Computed values

At the r2SCAN on HSE06 geometries level, the vacancy-aluminum pair (V_O–Al_La) in hexagonal La2O3 (charge +1, spin 1/2, on the O site with 6 La at a mean 2.73 Å, about Cs symmetry, nucleus: La with 6 O at 2.34 to 2.77 Å, 3.89 Å from the atom with the most spin, mean of 2 alike) (remark: the isotropic part lacks core polarization) shows an isotropic hyperfine constant a_iso of ¹³⁹La of 207 MHz and a ¹³⁹La dipolar hyperfine term A_dip (A∥ = A_iso + 2A_dip) of 23.6 MHz.